Simulation summary

transition-state theory with Eckart tunneling on PBE0-D3(BJ)//ωB97X-D3(BJ) run on gas-phase ligand exchange Ni(Me-amd)2 + SiH2Cl2 → Ni(Me-amd)Cl + SiH2ClN(C(CH3)(NCH3))(CH3), Me-amd: N,N'-dimethylacetamidinate (remark: not checked against measurements; spin-contaminated; part of the path wasn't followed, so the barrier may be higher; needs a change of spin, so may be far slower; overstated, as the saddle lies below the reactants) finished: common logarithm of the limiting high-pressure second-order rate constant in cm³/(molecule·s) at 100 °C via the singlet pathway = -11.8, common logarithm of the limiting high-pressure second-order rate constant in cm³/(molecule·s) at 200 °C via the singlet pathway = -12.6, common logarithm of the limiting high-pressure second-order rate constant in cm³/(molecule·s) at 300 °C via the singlet pathway = -13.0, common logarithm of the limiting high-pressure second-order rate constant in cm³/(molecule·s) at 400 °C via the singlet pathway = -13.3
r2SCAN on HSE06 geometries run on gallium(III) phosphide, Sn-on-P substitution (Sn_P), charge +1, spin 1, about C3v symmetry, nucleus: Ga with 4 P at 2.35 to 2.38 Å, 5.98 Å from the atom with the most spin, mean of 6 alike (remark: the ground state is unsure; the isotropic part lacks core polarization; in a test radical the isotropic part was over 25% off the all-electron value) finished: ⁶⁹Ga isotropic hyperfine coupling = 5.12 MHz, axial hyperfine coupling constant b of ⁶⁹Ga (with A∥ = a + 2b) = 3.30 MHz
HSE06 run on Al7BN8 (Cm), Ba on Al's site, an ordered alloy, on the 4b site with 4 N neighbours at a mean 1.90 Å (remark: a lower state may be missing; not checked against measurements) finished: most positive stable charge = 3 e, lowest stable charge state = -1 e
transition-state theory on HSE06-D3(BJ)//r2SCAN+rVV10 with a CCSD(T) cluster correction run on OH-terminated Si(111) (one OH per top-layer Si), etch step (*Si)3Si(OH) + HF(g) → (*Si)2SiF(OH) + *SiH (HF breaking the Si-Si back bond), simulation box with 1.15 nm² in-plane area (remark: r2SCAN+rVV10 missed its lab check on barriers) finished: common logarithm of the rate in s⁻¹ per empty site for crossing the barrier from the gas at 1 Torr and 250 °C = -10.8, common logarithm of the rate in s⁻¹ per empty site for crossing the barrier from the gas at 1 Torr and 600 °C = -5.4, log10 k (k in s⁻¹, reaction from the adsorbed state, 25 °C) = -20.9, log10 k (k in s⁻¹, reaction from the adsorbed state, 250 °C) = -6.4, log10 k (k in s⁻¹, reaction from the adsorbed state, 600 °C) = 1.4